{"formula": "hcp Tc", "sg": "P63/mmc", "case": "(0001) surface, 8.8 Å film", "xc": "PBEsol", "density of states N(E) averaged over approximately EF ± 0.2 eV [states/eV per atom]": 0.702}
{"formula": "tetragonal tungsten silicide(001) slab", "sg": "I4/mmm, no. 139", "case": "11.7-Å-thick slab", "xc": "PBEsol", "density of states N(E) averaged over approximately EF ± 0.2 eV [states/eV per atom]": 0.510}
{"formula": "fluorite-type gold dialuminide(110) slab", "case": "8.6-Å-thick slab", "xc": "PBE", "remark": "doubtful", "density of states N(E) averaged over approximately EF ± 0.2 eV [states/eV per atom]": 0.532}
{"formula": "W₂Nb(100) slab", "sg": "I4/mmm, no. 139", "case": "6.4-Å-thick slab", "xc": "PBE", "density of states N(E) averaged over approximately EF ± 0.2 eV [states/eV per atom]": 0.928}
{"formula": "GaInP₂", "sg": "R3̄m, no. 166", "xc": "r2SCAN", "density of states N(E) averaged over approximately EF ± 0.2 eV [states/eV per atom]": 0.508, "avg. Fermi velocity vF [10⁵ m/s]": 6.894}
{"formula": "elemental iron(001) slab", "sg": "Fm3̄m, no. 225", "case": "3.4-Å-thick slab", "xc": "PBEsol", "density of states N(E) averaged over approximately EF ± 0.2 eV [states/eV per atom]": 0.869, "spin polarization near EF [%]": -38.65}
{"formula": "Si₂CGe", "sg": "R3m, no. 160", "xc": "PBE", "density of states N(E) averaged over approximately EF ± 0.2 eV [states/eV per atom]": 0.099}
{"formula": "CuAl(112̄0) slab", "sg": "P6̄m2, no. 187", "case": "4.1-Å-thick slab", "xc": "r2SCAN", "density of states N(E) averaged over approximately EF ± 0.2 eV [states/eV per atom]": 0.430}
{"formula": "hcp elemental cadmium(0001) slab", "case": "11.3-Å-thick slab", "xc": "PBEsol", "remark": "doubtful", "density of states N(E) averaged over approximately EF ± 0.2 eV [states/eV per atom]": 0.194}
{"formula": "fcc iridium", "sg": "Fm3̄m, no. 225", "xc": "PBE", "density of states N(E) averaged over approximately EF ± 0.2 eV [states/eV per atom]": 0.909, "avg. Fermi velocity vF [10⁵ m/s]": 7.928}
{"formula": "strontium disilicide(112̄0) slab", "sg": "P3̄m1, no. 164", "case": "5.9-Å-thick slab", "xc": "vdW-DF-cx", "remark": "doubtful", "density of states N(E) averaged over approximately EF ± 0.2 eV [states/eV per atom]": 0.510}
{"formula": "NiAs-type CuSn(101̄0) slab", "sg": "P6₃/mmc, no. 194", "case": "7.3-Å-thick slab", "xc": "LDA", "remark": "doubtful", "density of states N(E) averaged over approximately EF ± 0.2 eV [states/eV per atom]": 0.486}
{"formula": "NiPd₂RuGe₂(001) slab", "sg": "P4̄m2, no. 115", "case": "19.5-Å-thick slab", "xc": "LDA", "density of states N(E) averaged over approximately EF ± 0.2 eV [states/eV per atom]": 0.922}
{"formula": "NbTa₂Te₆", "sg": "Cm, no. 8", "xc": "PBE", "density of states N(E) averaged over approximately EF ± 0.2 eV [states/eV per atom]": 0.391}
{"formula": "TiZr₄C₅(100) slab", "sg": "C2/m, no. 12", "case": "14.2-Å-thick slab", "xc": "r2SCAN", "density of states N(E) averaged over approximately EF ± 0.2 eV [states/eV per atom]": 0.338}
{"formula": "TiZrSi₂(100) slab", "sg": "Pmn2₁, no. 31", "case": "5.6-Å-thick slab", "xc": "PBEsol", "density of states N(E) averaged over approximately EF ± 0.2 eV [states/eV per atom]": 0.551}